With PBE+D3(BJ), we obtain for Sn2TiSSe5 (P3m1, #156) (under uniaxial strain of -1.5% in the [11-20] direction) an energy relative to the unstrained structure of 1.851 meV per atom and a uniaxial tensile stress (negative in compression) of -1.605 GPa. Calculations on GaIn3SbAs3 (Pmm2, #25) ((001)-plane biaxial strain: +1%) with PET-OMat-S+D3(BJ) (machine-learned potential) yield an energy relative to the unstrained structure of 1.167 meV per atom and a mean in-plane stress σ_∥ (positive = tensile) of 0.654 GPa. With LDA, we obtain for rhombohedral NbKO3 (+2% biaxial strain parallel to (0001), zero out-of-plane strain) an energy relative to the unstrained structure of 11.38 meV per atom and a mean in-plane stress σ_∥ (positive = tensile) of 6.875 GPa. With PBE, we obtain for an ultrathin sheet of WMoNb2S8 (under an in-plane biaxial strain of -0.5%) an energy relative to the unstrained structure of 0.748 meV per atom and a mean in-plane 2D stress (positive = tensile) of -0.774 N/m. Calculations on Cr2Te3 (R-3) (+3.6% uniaxial strain along [0001]) with SevenNet-l3i5 (machine-learned potential) yield an energy relative to the unstrained structure of 3.839 meV per atom and a uniaxial tensile stress (negative in compression) of 1.312 GPa. Calculations on ferroelectric TaLiO3 (R3c, #161) ((0001)-plane biaxial strain: -1.2%) with PBEsol yield an energy relative to the unstrained structure of 2.239 meV per atom and a mean in-plane stress σ_∥ (positive = tensile) of -2.894 GPa. With r2SCAN, we obtain for ilmenite NaSbO3 ((0001)-plane biaxial strain: -1%) an energy relative to the unstrained structure of 2.740 meV per atom and a mean in-plane stress σ_∥ (positive = tensile) of -3.297 GPa. Calculations on WAl5 (P6322) (+1.6% uniaxial strain along [0001]) with EAM (force field) yield an energy relative to the unstrained structure of 1.144 meV per atom and a uniaxial tensile stress (negative in compression) of 1.334 GPa. Calculations on zinc-blende InAs (F-43m) (+3.6% shear strain between [001] and [110]) with GFN1-xTB (tight binding) yield an energy relative to the unstrained structure of 2.112 meV per atom and a σ_shear of 0.674 GPa. Calculations on NiFe2Mn (P4/mmm, #123) (under uniaxial strain of -2% in the [001] direction) with CHGNet 0.3.0 (machine-learned potential) yield an energy relative to the unstrained structure of 0.708 meV per atom and a uniaxial tensile stress (negative in compression) of -1.083 GPa. With PET-MAD-S 1.6 (machine-learned potential), we obtain for B2 ZnY (Pm-3m, #221) ((111)-plane biaxial strain: +1%) an energy relative to the unstrained structure of 1.911 meV per atom and a mean in-plane stress σ_∥ (positive = tensile) of 1.300 GPa. Calculations on WNi (P4/mmm) (-1.6% biaxial strain in the (001) plane) with CHGNet 0.3.0 (machine-learned potential) yield an energy relative to the unstrained structure of 4.136 meV per atom and a mean in-plane stress σ_∥ (positive = tensile) of -3.154 GPa. With PBEsol, we obtain for ordered SnS1.25Se0.75 (Cm, #8) (-1.5% biaxial strain parallel to (001), zero out-of-plane strain) an energy relative to the unstrained structure of 3.662 meV per atom and a mean in-plane stress σ_∥ (positive = tensile) of -1.595 GPa. Calculations on AlGa2InO6 (R3, #146) (under uniaxial strain of +1% in the [0001] direction) with SevenNet-0 (machine-learned potential) yield an energy relative to the unstrained structure of 0.730 meV per atom and a uniaxial tensile stress (negative in compression) of 2.252 GPa. Calculations on FeLaO3 (Pnma, #62) ((010)-plane biaxial strain: +2.25%) with PET-OMat-S (machine-learned potential) yield an energy relative to the unstrained structure of 9.888 meV per atom and a mean in-plane stress σ_∥ (positive = tensile) of 5.476 GPa. With PBEsol, we obtain for cuprite (Cu2O) (under uniaxial strain of +3% in the [111] direction) an energy relative to the unstrained structure of 0.227 meV per atom and a uniaxial tensile stress (negative in compression) of 0.128 GPa. Calculations on Ge3Si7 (R3m) (+3% biaxial strain in the (0001) plane) with PET-OMat-S (machine-learned potential) yield an energy relative to the unstrained structure of 21.48 meV per atom and a mean in-plane stress σ_∥ (positive = tensile) of 5.134 GPa. With PBE+D3(BJ), we obtain for MoSSe (P3m1, #156) ((0001)-plane biaxial strain: +1%) an energy relative to the unstrained structure of 2.604 meV per atom and a mean in-plane stress σ_∥ (positive = tensile) of 2.420 GPa. Calculations on NbTaLi2O6 (R3, #146) ((0001)-plane biaxial strain: -2.4%) with PBE yield an energy relative to the unstrained structure of 9.029 meV per atom and a mean in-plane stress σ_∥ (positive = tensile) of -5.664 GPa. Calculations on NbTaNa2O6 (R3, #146) (under uniaxial strain of -0.5% in the [0001] direction) with PET-OMAD-S (machine-learned potential) yield an energy relative to the unstrained structure of 0.145 meV per atom and a uniaxial tensile stress (negative in compression) of -0.809 GPa. With SevenNet-l3i5 (machine-learned potential), we obtain for ZnCdMg2O4 (P4/mmm, #123) ((001)-plane biaxial strain: +3%) an energy relative to the unstrained structure of 12.99 meV per atom and a mean in-plane stress σ_∥ (positive = tensile) of 5.849 GPa. Calculations on InLiO (P4/mmm) (+3% biaxial strain in the (110) plane) with rSCAN (remark: doubtful) yield an energy relative to the unstrained structure of 9.594 meV per atom. With MACE-MPA-0 (machine-learned potential), we obtain for AlNiCo (P3m1, #156) ((10-10)-plane biaxial strain: -2.25%) an energy relative to the unstrained structure of 11.07 meV per atom and a mean in-plane stress σ_∥ (positive = tensile) of -6.751 GPa. Calculations on SnLi2Pb (Fm-3m, #225) (strained +4.5% in shear between [110] and [001]) with MACE-MPA-0 (machine-learned potential) yield an energy relative to the unstrained structure of 2.898 meV per atom and a σ_shear of 0.941 GPa.